Computed values

Q: What does r2SCAN give for ordered CeCd₀.₅Zn₀.₅AsO (P-4m2)?
A: The electron mass (in the ab plane) is 0.40 m_e and the electron mass (along c) is 2.0 m_e.

Q: What does r2SCAN give for AgCsF₆Te (P1)?
A: The electron mass (at 19° from [1−11]) is 1.1 m_e, the electron mass (at 23° from [10−1]) is 1.8 m_e and the electron mass (at 8° from [011]) is 2.9 m_e.

Q: What does r2SCAN+rVV10 give for C10H19NO6 (P1)?
A: The electron mass (at 15° from b) is 1.9 m_e, the electron mass (at 14° from the normal to the ab plane) is 2.0 m_e and the electron mass (at 8° from a) is 3.5 m_e.

Task: estimate the r2SCAN+rVV10 result for BaCsNbS₄ (P2₁/m).
Answer: electron mass (along b) 0.90 m_e, electron mass (at 9° from [10−1]) 3.2 m_e and electron mass (at 11° from [101]) 3.6 m_e

Q: What does r2SCAN give for F₇HfRb₃ (Cm)?
A: The electron mass (at 7° from the normal to the bc plane) is 0.67 m_e and the electron mass (across that direction) is 0.59 m_e.

Q: What does r2SCAN+rVV10 give for C₆H₅N₂O₆Rb (P2₁/c)?
A: The electron mass (along b) is 8.8 m_e, the electron mass (at 25° from [10−1]) is 13 m_e and the electron mass (at 11° from [101]) is 24 m_e.

Task: estimate the r2SCAN+rVV10 result for C12H16FeN2O8 (P-1).
Answer: electron mass (at 16° from the normal to the ab plane) 2.2 m_e, electron mass (at 17° from a) 13 m_e and electron mass (at 14° from b) 16 m_e

Q: What does r2SCAN give for LiCmTi₂O₆ (Pmc2₁)?
A: The electron mass (along b) is 3.2 m_e, the electron mass (along c) is 3.4 m_e and the electron mass (along a) is 5.4 m_e.

Q: What does r2SCAN+rVV10 give for Mg₂MnSe₃ (Imm2)?
A: The electron mass (along a) is 0.55 m_e, the electron mass (along c) is 0.56 m_e and the electron mass (along b) is 0.64 m_e.

Task: estimate the r2SCAN+U result for O₈P₂PaV (P-3m1).
Answer: electron mass (along c) 2.1 m_e

Task: estimate the r2SCAN+U result for V7Sb3O24 (P1).
Answer: electron mass (at 7° from a) 3.2 m_e and electron mass (at 23° from [1−10]) 15 m_e

Q: What does r2SCAN+rVV10 give for ClF₃Re (P-1)?
A: The electron mass (along c) is 2.4 m_e.